Calculated properties

H_i in a-In-Ga-O (In:Ga = 1:5), mean over sites
functional: HISS + transition-state theory with r2SCAN prefactors
remark: a learned potential made the glass; not checked against measurements; a larger cell would probably lower r2SCAN's barrier at some sites
log10 of the lowest-barrier hop's rate per second (charge -1, from H on metal to a hydroxyl, at 100 °C): -4.7
log10 of the lowest-barrier hop's rate per second (charge -1, from H on metal to a hydroxyl, at 250 °C): 0.5
log10 of the lowest-barrier hop's rate per second (charge -1, from H on metal to a hydroxyl, at 400 °C): 3.5

an O vacancy holding one H in amorphous In-Ga oxide (In:Ga = 2:1), mean over sites
functional: DD-PBE0 + transition-state theory with r2SCAN prefactors
remark: a learned potential made the glass; not checked against measurements; in r2SCAN it would probably ionise first at some sites
log10 of the lowest-barrier hop's rate per second (charge +1, H moves among the metals, at 100 °C): -10.1
log10 of the lowest-barrier hop's rate per second (charge +1, H moves among the metals, at 250 °C): -3.3
log10 of the lowest-barrier hop's rate per second (charge +1, H moves among the metals, at 400 °C): 0.4

an O vacancy holding two H in amorphous InGaZnO4 of low density (5.24 g/cm³), mean over sites
functional: r2SCAN + transition-state theory
remark: a learned potential made the glass; not checked against measurements
log10 of the lowest-barrier hop's rate per second (charge 0, from two H on metals to H2, at 100 °C): -3.9
log10 of the lowest-barrier hop's rate per second (charge 0, from two H on metals to H2, at 250 °C): 0.9
log10 of the lowest-barrier hop's rate per second (charge 0, from two H on metals to H2, at 400 °C): 3.7

an O vacancy holding one H in amorphous In-Ga-Zn oxide (In:Ga:Zn = 1:1:4), mean over sites
functional: HISS + transition-state theory with r2SCAN prefactors
remark: a learned potential made the glass; not checked against measurements; in r2SCAN it would probably ionise first at some sites
log10 of the lowest-barrier hop's rate per second (charge +1, H moves among the metals, at 100 °C): -12.8
log10 of the lowest-barrier hop's rate per second (charge +1, H moves among the metals, at 250 °C): -5.4
log10 of the lowest-barrier hop's rate per second (charge +1, H moves among the metals, at 400 °C): -1.2

interstitially incorporated H2 molecule in amorphous indium-gallium oxide (In:Ga molar ratio of 1:1), mean over sites beside voids
functional: HISS + transition-state theory with r2SCAN prefactors
remark: a learned potential made the glass; not checked against measurements
log10 of the lowest-barrier hop's rate per second (charge 0, H2 moves to another place, at 100 °C): -0.8
log10 of the lowest-barrier hop's rate per second (charge 0, H2 moves to another place, at 250 °C): 3.0
log10 of the lowest-barrier hop's rate per second (charge 0, H2 moves to another place, at 400 °C): 5.0

interstitial molecular H2 in amorphous In2O3, mean over sites beside voids
functional: HSE06 (relaxed in HSE06) + transition-state theory with r2SCAN prefactors
remark: a learned potential made the glass; not checked against measurements
log10 of the lowest-barrier hop's rate per second (charge 0, from H2 to one H on metal and a hydroxyl, at 100 °C): 7.9
log10 of the lowest-barrier hop's rate per second (charge 0, from H2 to one H on metal and a hydroxyl, at 250 °C): 9.1
log10 of the lowest-barrier hop's rate per second (charge 0, from H2 to one H on metal and a hydroxyl, at 400 °C): 9.7

one H sitting in an O vacancy of amorphous In-Zn oxide having In:Zn = 1:5, mean over sites
functional: HISS + transition-state theory with r2SCAN prefactors
remark: a learned potential made the glass; not checked against measurements
log10 of the lowest-barrier hop's rate per second (charge +1, H moves among the metals, at 100 °C): -4.1
log10 of the lowest-barrier hop's rate per second (charge +1, H moves among the metals, at 250 °C): 0.9
log10 of the lowest-barrier hop's rate per second (charge +1, H moves among the metals, at 400 °C): 3.6

H_i in a-Ga-Zn-O (Ga:Zn = 1:5), mean over sites
functional: HSE06 + transition-state theory with r2SCAN prefactors
remark: a learned potential made the glass; not checked against measurements
log10 of the lowest-barrier hop's rate per second (charge +1, the proton moves to another O, at 100 °C): 3.6
log10 of the lowest-barrier hop's rate per second (charge +1, the proton moves to another O, at 250 °C): 6.3
log10 of the lowest-barrier hop's rate per second (charge +1, the proton moves to another O, at 400 °C): 7.8

one H atom captured in an O vacancy in a-InGaZnO_x (In:Ga:Zn = 4:1:1), mean over sites
functional: HSE06 + transition-state theory with r2SCAN prefactors
remark: a learned potential made the glass; not checked against measurements; in r2SCAN it would probably ionise first at some sites
log10 of the lowest-barrier hop's rate per second (charge +1, from H on metal to a hydroxyl, at 100 °C): -2.0
log10 of the lowest-barrier hop's rate per second (charge +1, from H on metal to a hydroxyl, at 250 °C): 2.2
log10 of the lowest-barrier hop's rate per second (charge +1, from H on metal to a hydroxyl, at 400 °C): 4.7

interstitial H2 in a-InGaZnO with In:Ga:Zn = 2:1:2, mean over sites beside voids
functional: r2SCAN + transition-state theory
remark: a learned potential made the glass; not checked against measurements
log10 of the lowest-barrier hop's rate per second (charge 0, from H2 to one H on metal and a hydroxyl, at 100 °C): 7.6
log10 of the lowest-barrier hop's rate per second (charge 0, from H2 to one H on metal and a hydroxyl, at 250 °C): 8.8
log10 of the lowest-barrier hop's rate per second (charge 0, from H2 to one H on metal and a hydroxyl, at 400 °C): 9.5

V_O+2H complex in a-InGaZnO (In:Ga:Zn = 3:1:2), mean over sites
functional: HSE06 + transition-state theory with r2SCAN prefactors
remark: a learned potential made the glass; not checked against measurements; in r2SCAN it would probably ionise first at some sites; a larger cell would probably lower r2SCAN's barrier at most sites
log10 of the lowest-barrier hop's rate per second (charge 0, from two H on metals to H2, at 100 °C): -1.3
log10 of the lowest-barrier hop's rate per second (charge 0, from two H on metals to H2, at 250 °C): 2.8
log10 of the lowest-barrier hop's rate per second (charge 0, from two H on metals to H2, at 400 °C): 5.1

interstitial H2 in a-InGaZnO with In:Ga:Zn = 3:1:1, mean over sites beside voids
functional: DD-PBE0 + transition-state theory with r2SCAN prefactors
remark: a learned potential made the glass; not checked against measurements
log10 of the lowest-barrier hop's rate per second (charge 0, H2 moves to another place, at 100 °C): -2.7
log10 of the lowest-barrier hop's rate per second (charge 0, H2 moves to another place, at 250 °C): 1.5
log10 of the lowest-barrier hop's rate per second (charge 0, H2 moves to another place, at 400 °C): 3.9

interstitial H in amorphous In-Zn oxide (In:Zn = 1:2), mean over sites
functional: HISS + transition-state theory with r2SCAN prefactors
remark: a learned potential made the glass; not checked against measurements
log10 of the lowest-barrier hop's rate per second (charge +1, the proton moves to another O, at 100 °C): 2.7
log10 of the lowest-barrier hop's rate per second (charge +1, the proton moves to another O, at 250 °C): 5.7
log10 of the lowest-barrier hop's rate per second (charge +1, the proton moves to another O, at 400 °C): 7.5

an O vacancy holding two H in amorphous In-Zn oxide (In:Zn = 1:3), mean over sites
functional: r2SCAN + transition-state theory
remark: a learned potential made the glass; not checked against measurements
log10 of the lowest-barrier hop's rate per second (charge 0, H moves among the metals, at 100 °C): 4.0
log10 of the lowest-barrier hop's rate per second (charge 0, H moves among the metals, at 250 °C): 6.7
log10 of the lowest-barrier hop's rate per second (charge 0, H moves among the metals, at 400 °C): 8.1

interstitially incorporated H2 molecule in amorphous gallium-zinc oxide (Ga:Zn molar ratio of 1:1), mean over sites beside voids
functional: HISS + transition-state theory with r2SCAN prefactors
remark: a learned potential made the glass; not checked against measurements
log10 of the lowest-barrier hop's rate per second (charge 0, from H2 to one H on metal and a hydroxyl, at 100 °C): 2.3
log10 of the lowest-barrier hop's rate per second (charge 0, from H2 to one H on metal and a hydroxyl, at 250 °C): 5.0
log10 of the lowest-barrier hop's rate per second (charge 0, from H2 to one H on metal and a hydroxyl, at 400 °C): 6.5

an O vacancy holding two H in amorphous In-Ga-Zn oxide (In:Ga:Zn = 1:3:2), mean over sites
functional: r2SCAN + transition-state theory
remark: a learned potential made the glass; not checked against measurements
log10 of the lowest-barrier hop's rate per second (charge 0, H moves among the metals, at 100 °C): 5.5
log10 of the lowest-barrier hop's rate per second (charge 0, H moves among the metals, at 250 °C): 7.0
log10 of the lowest-barrier hop's rate per second (charge 0, H moves among the metals, at 400 °C): 8.5

one H atom captured in an O vacancy in a-InGaZnO_x (In:Ga:Zn = 5:1:3), mean over sites
functional: HSE06 (relaxed in HSE06) + transition-state theory with r2SCAN prefactors
remark: a learned potential made the glass; not checked against measurements; in r2SCAN it would probably ionise first at some sites
log10 of the lowest-barrier hop's rate per second (charge +1, H moves among the metals, at 100 °C): -11.0
log10 of the lowest-barrier hop's rate per second (charge +1, H moves among the metals, at 250 °C): -4.0
log10 of the lowest-barrier hop's rate per second (charge +1, H moves among the metals, at 400 °C): -0.1

V_O+2H complex in a-InGaZnO (In:Ga:Zn = 1:2:1), mean over sites
functional: DD-PBE0 + transition-state theory with r2SCAN prefactors
remark: a learned potential made the glass; not checked against measurements
log10 of the lowest-barrier hop's rate per second (charge 0, H moves among the metals, at 100 °C): 3.8
log10 of the lowest-barrier hop's rate per second (charge 0, H moves among the metals, at 250 °C): 6.3
log10 of the lowest-barrier hop's rate per second (charge 0, H moves among the metals, at 400 °C): 7.8